According to DFT-r2SCAN, Ir6Hf3ScY2 in Immm, no. 71 has a v_t (polycrystal) of 1.616 km/s and a Debye characteristic temperature from elastic data of 207.7 K.